DFT results

Calculations on the gas-phase dissociative ionization e⁻ + SnCp(OH) → Sn(OH) + Cp⁺ + 2 e⁻ with B2GP-PLYP-D3(BJ)//ωB97X-D3(BJ) (remark: not checked against measurements) yield a 0 K thermochemical threshold energy of 11.00 eV.
With ωB97M-V//ωB97X-D3(BJ), we obtain for the gas-phase dissociative ionization e⁻ + WF5(OEt) → WF5⁺ + OEt + 2 e⁻ (remark: not checked against measurements; a structure keeps a stray imaginary mode) a 0 K thermochemical threshold energy of 12.91 eV.
With PBE0-D3(BJ)//ωB97X-D3(BJ), we obtain for the gas-phase dissociative ionization e⁻ + Pd(PMe3) → Pd⁺ + PMe3 + 2 e⁻ (remark: not checked against measurements) a 0 K thermochemical threshold energy of 10.39 eV.
With r²SCAN-D4//ωB97X-D3(BJ), we obtain for the F-loss channel forming CoFCl⁻ in DEA to gaseous CoF2Cl (remark: not checked against measurements) a 0 K thermochemical threshold energy of 1.29 eV.
Calculations on the gas-phase dissociative ionization e⁻ + GaMe2(NH2) → GaMe(NH2) + CH3⁺ + 2 e⁻ with PBE0-D3(BJ)//ωB97X-D3(BJ) (remark: not checked against measurements) yield a 0 K thermochemical threshold energy of 13.17 eV.
Calculations on the gas-phase dissociative electron attachment e⁻ + SnCl2(PMe3) → SnCl(PMe3)⁻ (as loosely held pieces) + Cl with PBE0-D3(BJ)//ωB97X-D3(BJ) (remark: not checked against measurements; a ground state's spin is unsure) yield a 0 K thermochemical threshold energy of 3.42 eV.
With ωB97M-V//ωB97X-D3(BJ), we obtain for electron-impact production of F⁺ from gaseous BaF with neutral Ba and 2 free electrons in the final state (remark: not checked against measurements) a 0 K thermochemical threshold energy of 23.29 eV.
Calculations on the gas-phase dissociative ionization e⁻ + MoCp2(OH)2 → MoCp2(OH)⁺ + OH + 2 e⁻ with B2GP-PLYP-D3(BJ)//ωB97X-D3(BJ) (remark: not checked against measurements) yield a 0 K thermochemical threshold energy of 8.52 eV.
Calculations on Sn–O bond cleavage on electron attachment to gas-phase SnO giving O⁻ and neutral Sn with ωB97M-V//ωB97X-D3(BJ) (remark: not checked against measurements; an atom's spin-orbit lowering may be too small) yield a 0 K thermochemical threshold energy of 3.77 eV.
With PBE0-D3(BJ)//ωB97X-D3(BJ), we obtain for dissociative ionization of gaseous WCl2(NH2) into WCl(NH2) + Cl⁺ + 2 e⁻ by electron impact (remark: not checked against measurements; a ground state's spin is unsure) a 0 K thermochemical threshold energy of 17.58 eV.
With PBE0-D3(BJ)//ωB97X-D3(BJ), we obtain for the gas-phase dissociative ionization e⁻ + SbEt3 → SbEt2⁺ + C2H5 + 2 e⁻ (remark: not checked against measurements) a 0 K thermochemical threshold energy of 9.51 eV.
With B2GP-PLYP-D3(BJ)//ωB97X-D3(BJ), we obtain for the gas-phase dissociative ionization e⁻ + MoCp(CO)3 → MoCp(CO)2⁺ + CO + 2 e⁻ (remark: not checked against measurements; a ground state's spin is unsure) a 0 K thermochemical threshold energy of 9.23 eV.
With ωB97M-V//ωB97X-D3(BJ), we obtain for the gas-phase dissociative ionization e⁻ + SnMe3Ph → SnMe3⁺ + Ph + 2 e⁻ (remark: not checked against measurements) a 0 K thermochemical threshold energy of 9.74 eV.
Calculations on the gas-phase dissociative ionization e⁻ + Ga(CH2tBu)Cl2 → GaCl2⁺ + CH2tBu + 2 e⁻ with r²SCAN-D4//ωB97X-D3(BJ) (remark: not checked against measurements) yield a 0 K thermochemical threshold energy of 11.16 eV.
With ωB97M-V//ωB97X-D3(BJ), we obtain for the O-loss channel forming NbOF⁻ in DEA to gaseous NbO2F (remark: not checked against measurements; a ground state's spin is unsure) a 0 K thermochemical threshold energy of 5.28 eV.
Calculations on the I-loss channel forming AlCl⁻ in DEA to gaseous AlClI with ωB97M-V//ωB97X-D3(BJ) (remark: not checked against measurements) yield a 0 K thermochemical threshold energy of 1.33 eV.
With CCSD(T)//ωB97X-D3(BJ), we obtain for dissociative ionization of gaseous SbO2F into SbOF + O⁺ + 2 e⁻ by electron impact (remark: not checked against measurements) a 0 K thermochemical threshold energy of 15.69 eV.
With CCSD(T)//ωB97X-D3(BJ), we obtain for the gas-phase dissociative ionization e⁻ + BMe(OMe)2 → B(OMe)2⁺ + CH3 + 2 e⁻ (remark: not checked against measurements) a 0 K thermochemical threshold energy of 10.54 eV.
With PBE0-D3(BJ)//ωB97X-D3(BJ), we obtain for the reaction GaI(g) + e⁻ → Ga⁺(g) + I⁻(g) + e⁻ (remark: not checked against measurements) a 0 K thermochemical threshold energy of 6.56 eV.
Calculations on the gas-phase dissociative electron attachment e⁻ + Hf(CH2SiMe3)Cl3 → HfCl3⁻ + CH2SiMe3 with PBE0-D3(BJ)//ωB97X-D3(BJ) (remark: not checked against measurements) yield a 0 K thermochemical threshold energy of 2.30 eV.
Calculations on the gas-phase electron-impact dissociative ionization SnH2(SiH3) + e⁻ → SiH3⁺ + SnH2 + 2e⁻ with CCSD(T)//ωB97X-D3(BJ) (remark: not checked against measurements) yield a 0 K thermochemical threshold energy of 9.80 eV.
Calculations on the gas-phase dissociative electron attachment e⁻ + MoBr2(CO)3 → MoBr(CO)3 + Br⁻ with ωB97M-V//ωB97X-D3(BJ) (remark: not checked against measurements; a ground state's spin is unsure) yield a 0 K thermochemical threshold energy of -0.76 eV.
Calculations on the gas-phase dissociative electron attachment e⁻ + GeMe(OMe) → Ge(OMe) + CH3⁻ with PBE0-D3(BJ)//ωB97X-D3(BJ) (remark: not checked against measurements) yield a 0 K thermochemical threshold energy of 2.81 eV.
With ωB97M-V//ωB97X-D3(BJ), we obtain for the H-loss channel forming Te(SH)⁻ in DEA to gaseous TeH(SH) (remark: not checked against measurements) a 0 K thermochemical threshold energy of 0.55 eV.